We ran PBEsol on tetragonal (P42/nmc) ZrO2 with uncompensated vacancies on 1.56% of the O sites (clamped to the polar phase's (111) plane at -2% biaxial strain, in its own lowest orientation, Zr32O63 cell) (remark: the same calculation in r2SCAN+rVV10 missed its lab check) and found that its mean static permittivity (at fixed strain) is 51.9, its static permittivity normal to the film (at fixed strain, with its fourfold axis at about 55° to the film's normal) is 73.3, its lowest principal static permittivity (at fixed strain) is 19.6, its middle principal static permittivity (at fixed strain) is 42.9 and its highest principal static permittivity (at fixed strain) is 93.3.

We ran LDA on tetragonal ZrO₂ (P42/nmc) with cation sites 3.12% occupied by Sn and O sites 3.12% vacant, uncompensated (stress-free, one quasi-random Zr31SnO62 cell) (remark: the same calculation in r2SCAN+rVV10 missed its lab check) and found that its mean static permittivity (at fixed strain) is 39.6, its lowest principal static permittivity (at fixed strain) is 22.3, its middle principal static permittivity (at fixed strain) is 45.9 and its highest principal static permittivity (at fixed strain) is 50.5.

We ran r2SCAN+rVV10 on polar orthorhombic (Pca21) Hf₀.₅Zr₀.₅O₂ with Ba on 3.12% of the cation sites and compensating vacancies on 1.56% of the O sites ((001) film at -2% biaxial strain, one quasi-random Zr16Hf15BaO63 cell) (remark: not checked against measurements) and found that its mean static permittivity (at fixed strain) is 21.8, its static permittivity normal to the film (at fixed strain) is 24.3, its mean optical permittivity is 4.89, its static permittivity along the long axis a (at fixed strain) is 19.1, its static permittivity along b (at fixed strain) is 22.0 and its static permittivity along the polar axis c (at fixed strain) is 24.3.

When neodymium-doped ZrO₂, monoclinic P21/c polymorph, 6.25% cation-site substitution, 1.56% of O sites vacant as compensation (stress-free, one quasi-random Zr30Nd2O63 cell) is calculated with PBEsol, the mean static permittivity (at fixed strain) is 21.0, the lowest principal static permittivity (at fixed strain) is 17.3, the middle principal static permittivity (at fixed strain) is 22.0 and the highest principal static permittivity (at fixed strain) is 23.6.

We ran r2SCAN on ZrO₂ (monoclinic, P21/c) with an overall La cation-site occupancy of 6.25%, a compensating O-site vacancy fraction of 1.56% and dopants filling in sequence consecutive cation planes parallel to the polar phase's ac plane (stress-free, Zr30La2O63 cell) and found that its mean static permittivity (at fixed strain) is 21.2, its lowest principal static permittivity (at fixed strain) is 17.7, its middle principal static permittivity (at fixed strain) is 22.3 and its highest principal static permittivity (at fixed strain) is 23.5.

When tetragonal (P42/nmc) ZrO2 with Gd on 12.5% of the cation sites, Ce on 6.25% of the cation sites and compensating vacancies on 3.12% of the O sites (stress-free, one quasi-random Zr26Gd4Ce2O62 cell) is calculated with LDA (remark: the same calculation in r2SCAN+rVV10 missed its lab check), the mean static permittivity (at fixed strain) is 32.1, the lowest principal static permittivity (at fixed strain) is 26.8, the middle principal static permittivity (at fixed strain) is 32.7 and the highest principal static permittivity (at fixed strain) is 36.7.

We ran PBEsol on tetragonal (P42/nmc) Hf0.5Zr0.5O2 with Ti on 3.12% of the cation sites (stress-free, one quasi-random Zr16Hf15TiO64 cell) (remark: the same calculation in r2SCAN+rVV10 missed its lab check; functionals disagree widely) and found that its mean static permittivity (at fixed strain) is 61.1, its lowest principal static permittivity (at fixed strain) is 19.5, its middle principal static permittivity (at fixed strain) is 80.5 and its highest principal static permittivity (at fixed strain) is 83.3.

We ran r2SCAN on lutetium-doped HfO₂, monoclinic P21/c polymorph, 6.25% cation-site substitution, 1.56% of O sites vacant as compensation (stress-free, one quasi-random Hf30Lu2O63 cell) and found that its mean static permittivity (at fixed strain) is 17.4, its lowest principal static permittivity (at fixed strain) is 14.5, its middle principal static permittivity (at fixed strain) is 18.1 and its highest principal static permittivity (at fixed strain) is 19.5.

When polar orthorhombic (Pca21) ZrO₂ with Y on 12.5% of the cation sites and compensating vacancies on 3.12% of the O sites, with the dopants filling adjacent cation planes in turn, normal to the polar phase's b axis (stress-free, Zr28Y4O62 cell) is calculated with r2SCAN (remark: the polar phase is strongly distorted), the mean static permittivity (at fixed strain) is 28.1, the mean optical permittivity is 4.85, the static permittivity along the long axis a (at fixed strain) is 22.6, the static permittivity along b (at fixed strain) is 28.2 and the static permittivity along the polar axis c (at fixed strain) is 33.4.

When tetragonal (P42/nmc) Hf0.5Zr0.5O2 with Al on 12.5% of the cation sites and F on 6.25% of the anion sites (stress-free, one quasi-random Hf14Zr14Al4O60F4 cell) is calculated with PBEsol (remark: the same calculation in r2SCAN+rVV10 missed its lab check; the tetragonal cell is distorted, and is tetragonal only on average), the mean static permittivity (at fixed strain) is 35.8, the lowest principal static permittivity (at fixed strain) is 19.5, the middle principal static permittivity (at fixed strain) is 41.4 and the highest principal static permittivity (at fixed strain) is 46.4.

We ran HSE06 on vacancy-compensated P42/nmc ZrO₂ with 6.25 cation% Sr and 3.12% of the O sites empty (dopants filling adjacent cation layers in sequence, layer normal along c of the polar phase) (stress-free, Zr30Sr2O62 cell) (remark: the same calculation in r2SCAN+rVV10 missed its lab check; the tetragonal cell is distorted, and is tetragonal only on average) and found that its mean static permittivity (at fixed strain) is 31.9, its lowest principal static permittivity (at fixed strain) is 27.8, its middle principal static permittivity (at fixed strain) is 32.0 and its highest principal static permittivity (at fixed strain) is 35.8.

When tetragonal HfO₂ in P42/nmc with Si on 12.5% of cation sites, dopants filling adjacent cation planes in sequence, normal to c of the polar phase (stress-free, Hf28Si4O64 cell) is calculated with LDA (remark: the same calculation in r2SCAN+rVV10 missed its lab check; the tetragonal cell is distorted, and is tetragonal only on average; the atoms moved further after the cell was relaxed, which leaves some stress), the mean static permittivity (at fixed strain) is 30.9, the lowest principal static permittivity (at fixed strain) is 18.6, the middle principal static permittivity (at fixed strain) is 33.5 and the highest principal static permittivity (at fixed strain) is 40.8.

We ran PBEsol on cerium-doped tetragonal HfO₂ (P42/nmc) at 6.25% cation substitution, dopants stacked in consecutive adjacent cation planes normal to the polar structure's b axis (stress-free, Hf30Ce2O64 cell) (remark: the same calculation in r2SCAN+rVV10 missed its lab check; functionals disagree widely) and found that its mean static permittivity (at fixed strain) is 79.0, its lowest principal static permittivity (at fixed strain) is 19.7, its middle principal static permittivity (at fixed strain) is 104.5 and its highest principal static permittivity (at fixed strain) is 112.9.

When gadolinium-doped HfO₂, monoclinic P21/c polymorph, 6.25% cation-site substitution, 1.56% of O sites vacant as compensation (clamped to the polar phase's (111) plane at +1% biaxial strain, in its own lowest orientation, one quasi-random Hf30Gd2O63 cell) is calculated with LDA (remark: not checked against measurements; the monoclinic phase is strongly distorted), the mean static permittivity (at fixed strain) is 27.8, the static permittivity normal to the film (at fixed strain, with its long axis at about 55° to the film's normal, its twofold axis at about 55° to the film's normal and the normal within its acute angle) is 24.2, the mean optical permittivity is 4.92, the lowest principal static permittivity (at fixed strain) is 17.3, the middle principal static permittivity (at fixed strain) is 24.0 and the highest principal static permittivity (at fixed strain) is 42.1.

When monoclinic P21/c Hf₀.₂₅Zr₀.₇₅O₂ doped with 6.25% Ge on the cation sites (stress-free, one quasi-random Zr23Hf7Ge2O64 cell) is calculated with r2SCAN+rVV10, the mean static permittivity (at fixed strain) is 19.2, the lowest principal static permittivity (at fixed strain) is 16.2, the middle principal static permittivity (at fixed strain) is 19.7 and the highest principal static permittivity (at fixed strain) is 21.7.

We ran PBEsol on polar orthorhombic (Pca21) Hf₀.₅Zr₀.₅O₂ with Fe on 6.25% of the cation sites and compensating vacancies on 1.56% of the O sites (stress-free, one quasi-random Hf15Zr15Fe2O63 cell) and found that its mean static permittivity (at fixed strain) is 25.9, its static permittivity along the long axis a (at fixed strain) is 21.7, its static permittivity along b (at fixed strain) is 27.3 and its static permittivity along the polar axis c (at fixed strain) is 28.7.

When titanium-doped tetragonal-phase Hf₀.₅Zr₀.₅O₂ (P42/nmc), doping level 37.5% of cation sites (stress-free, one quasi-random Ti12Hf10Zr10O64 cell) is calculated with LDA (remark: the same calculation in r2SCAN+rVV10 missed its lab check; the tetragonal cell is distorted, and is tetragonal only on average), the mean static permittivity (at fixed strain) is 44.7, the lowest principal static permittivity (at fixed strain) is 22.5, the middle principal static permittivity (at fixed strain) is 47.9 and the highest principal static permittivity (at fixed strain) is 63.8.

When Hf₀.₅Zr₀.₅O₂ in the tetragonal P42/nmc structure with Nb replacing 12.5% of the cations and N replacing 6.25% of the anions (stress-free, one quasi-random Hf14Zr14Nb4O60N4 cell) is calculated with HSE06 (remark: the same calculation in r2SCAN+rVV10 missed its lab check; the tetragonal cell is distorted, and is tetragonal only on average), the mean static permittivity (at fixed strain) is 46.6, the lowest principal static permittivity (at fixed strain) is 19.2, the middle principal static permittivity (at fixed strain) is 53.6 and the highest principal static permittivity (at fixed strain) is 67.0.

When rutile TiO2 with 1 Ge for Ti in 8 formula units ((110) film at -2% biaxial strain, space group C2/m, the ideal rutile cell's axes a ≤ b, single domain at 0 K and fixed strain) is calculated with r2SCAN+rVV10 with PBEsol's Born charges and ε∞ (remark: this method missed its lab check; for one orientation of the dopants; undoped rutile TiO2 comes out much too soft), the mean static permittivity is 59.4, the static permittivity normal to the film is 73.2, the static permittivity along a is 58.5, the static permittivity along b is 58.5 and the static permittivity along c is 61.2.

We ran LDA on (La, Al) co-substituted perovskite SrTiO₃ (1 La on Sr sites and 1 Al on Ti sites per 4 formula units) (lowest arrangement found, (111) film at 0% biaxial strain, space group P1, pseudocubic axes a ≤ b ≤ c, single domain at 0 K and fixed strain) (remark: the same calculation in r2SCAN+rVV10 missed its lab check; a very soft mode makes the permittivity uncertain normal to the film; functionals disagree on how polar it is; for one orientation of the dopants; the cell is polar, so this may be a frozen ferroelectric's response; omits the quantum motion that keeps real SrTiO3 non-polar) and found that its mean static permittivity is 95.2, its static permittivity normal to the film is 89.9, its static permittivity along a is 79.5, its static permittivity along b is 153 and its static permittivity along c is 53.1.

We ran r2SCAN on Ti-alloyed polar Pca2₁ ZrO₂ with Ti on 12.5% of cation sites ((001) film at 0% biaxial strain, one quasi-random Zr28Ti4O64 cell) (remark: not checked against measurements) and found that its mean static permittivity (at fixed strain) is 32.5, its static permittivity normal to the film (at fixed strain) is 37.7, its mean optical permittivity is 5.22, its static permittivity along the long axis a (at fixed strain) is 24.2, its static permittivity along b (at fixed strain) is 35.5 and its static permittivity along the polar axis c (at fixed strain) is 37.7.

We ran r2SCAN on tetragonal ZrO₂ in P42/nmc with La at 12.5% and Ge at 6.25% of the cation sites and O vacancies at 3.12% of the O sites for charge neutrality (stress-free, one quasi-random Zr26La4Ge2O62 cell) (remark: the same calculation in r2SCAN+rVV10 missed its lab check; the tetragonal cell is distorted, and is tetragonal only on average) and found that its mean static permittivity (at fixed strain) is 35.1, its lowest principal static permittivity (at fixed strain) is 29.9, its middle principal static permittivity (at fixed strain) is 35.7 and its highest principal static permittivity (at fixed strain) is 39.6.

When Mg-doped, O-deficient tetragonal ZrO₂ (P42/nmc) with Mg on 3.12% of cation sites and compensating vacancies on 1.56% of O sites (clamped to the polar phase's (001) plane at -1% biaxial strain, in its own lowest orientation, one quasi-random Zr31MgO63 cell) is calculated with r2SCAN+rVV10 (remark: this method missed its lab check), the mean static permittivity (at fixed strain) is 43.2, the static permittivity normal to the film (at fixed strain, with its fourfold axis in the film's plane) is 57.9, the lowest principal static permittivity (at fixed strain) is 18.9, the middle principal static permittivity (at fixed strain) is 51.5 and the highest principal static permittivity (at fixed strain) is 59.1.

We ran r2SCAN on monoclinic P21/c Hf₀.₅Zr₀.₅O₂ doped with 6.25% Ti on the cation sites (clamped to the polar phase's (001) plane at +1% biaxial strain, in its own lowest orientation, one quasi-random Hf15Zr15Ti2O64 cell) (remark: not checked against measurements) and found that its mean static permittivity (at fixed strain) is 21.1, its static permittivity normal to the film (at fixed strain, with its long axis along the film's normal and its twofold axis in the film's plane) is 17.2, its mean optical permittivity is 4.85, its lowest principal static permittivity (at fixed strain) is 16.7, its middle principal static permittivity (at fixed strain) is 23.2 and its highest principal static permittivity (at fixed strain) is 23.4.

We ran r2SCAN+rVV10 on tetragonal (P42/nmc) HfO2 with In on 6.25% of the cation sites and compensating vacancies on 1.56% of the O sites (clamped to the polar phase's (111) plane at +2% biaxial strain, in its own lowest orientation, one quasi-random Hf30In2O63 cell) (remark: this method missed its lab check; the tetragonal cell is distorted, and is tetragonal only on average) and found that its mean static permittivity (at fixed strain) is 32.8, its static permittivity normal to the film (at fixed strain, with its fourfold axis at about 55° to the film's normal) is 27.1, its lowest principal static permittivity (at fixed strain) is 19.1, its middle principal static permittivity (at fixed strain) is 33.3 and its highest principal static permittivity (at fixed strain) is 46.2.

When monoclinic (P21/c) Hf0.5Zr0.5O2 with Si on 6.25% of the cation sites (clamped to the polar phase's (111) plane at -1% biaxial strain, in its own lowest orientation, one quasi-random Hf15Zr15Si2O64 cell) is calculated with r2SCAN (remark: not checked against measurements; the monoclinic phase is strongly distorted), the mean static permittivity (at fixed strain) is 23.8, the static permittivity normal to the film (at fixed strain, with its long axis at about 55° to the film's normal, its twofold axis at about 55° to the film's normal and the normal within its acute angle) is 21.0, the mean optical permittivity is 4.61, the lowest principal static permittivity (at fixed strain) is 16.4, the middle principal static permittivity (at fixed strain) is 23.4 and the highest principal static permittivity (at fixed strain) is 31.7.

We ran HSE06 on polar orthorhombic (Pca21) ZrO₂ with Zn on 6.25% of the cation sites and compensating vacancies on 3.12% of the O sites (stress-free, one quasi-random Zr30Zn2O62 cell) and found that its mean static permittivity (at fixed strain) is 26.1, its static permittivity along the long axis a (at fixed strain) is 20.7, its static permittivity along b (at fixed strain) is 26.3 and its static permittivity along the polar axis c (at fixed strain) is 31.2.

When Sn-alloyed polar Pca2₁ Hf₀.₅Zr₀.₅O₂ with Sn on 18.8% of cation sites (stress-free, one quasi-random Hf13Zr13Sn6O64 cell) is calculated with r2SCAN+rVV10, the mean static permittivity (at fixed strain) is 23.2, the static permittivity along the long axis a (at fixed strain) is 18.8, the static permittivity along b (at fixed strain) is 24.1 and the static permittivity along the polar axis c (at fixed strain) is 26.6.

When a SrTiO₃–BaZrO₃ perovskite superlattice with (110) orientation (3 and 1 cation planes in turn, stress-free, space group Pmc21, pseudocubic axes a ≤ b, single domain at 0 K and fixed strain) is calculated with r2SCAN+rVV10 with PBEsol's Born charges and ε∞ (remark: this method missed its lab check; the cell is polar, so this may be a frozen ferroelectric's response; omits the quantum motion that keeps real SrTiO3 non-polar), the mean static permittivity is 92.4, the static permittivity normal to the layers is 94.1, the static permittivity along a is 122, the static permittivity along b is 122 and the static permittivity along c is 32.6.

When Y-doped, O-deficient tetragonal HfO₂ (P42/nmc) with Y on 6.25% of cation sites and compensating vacancies on 1.56% of O sites (clamped to the polar phase's (001) plane at +2% biaxial strain, in its own lowest orientation, one quasi-random Hf30Y2O63 cell) is calculated with LDA (remark: the same calculation in r2SCAN+rVV10 missed its lab check; the tetragonal cell is distorted, and is tetragonal only on average), the mean static permittivity (at fixed strain) is 28.4, the static permittivity normal to the film (at fixed strain, with its fourfold axis in the film's plane) is 27.1, the lowest principal static permittivity (at fixed strain) is 17.7, the middle principal static permittivity (at fixed strain) is 26.7 and the highest principal static permittivity (at fixed strain) is 40.8.

We ran r2SCAN+rVV10 on cerium-doped tetragonal-phase Hf₀.₂₅Zr₀.₇₅O₂ (P42/nmc), doping level 6.25% of cation sites (stress-free, one quasi-random Zr23Hf7Ce2O64 cell) (remark: this method missed its lab check) and found that its mean static permittivity (at fixed strain) is 52.4, its lowest principal static permittivity (at fixed strain) is 19.4, its middle principal static permittivity (at fixed strain) is 67.3 and its highest principal static permittivity (at fixed strain) is 70.5.

When tetragonal Hf₀.₅Zr₀.₅O₂ (P42/nmc) (clamped to the polar phase's (111) plane at 0% biaxial strain, in its own lowest orientation, one quasi-random Hf16Zr16O64 cell) is calculated with r2SCAN (remark: the same calculation in r2SCAN+rVV10 missed its lab check; functionals disagree widely), the mean static permittivity (at fixed strain) is 77.4, the static permittivity normal to the film (at fixed strain, with its fourfold axis at about 55° to the film's normal) is 85.7, the lowest principal static permittivity (at fixed strain) is 17.5, the middle principal static permittivity (at fixed strain) is 93.1 and the highest principal static permittivity (at fixed strain) is 121.6.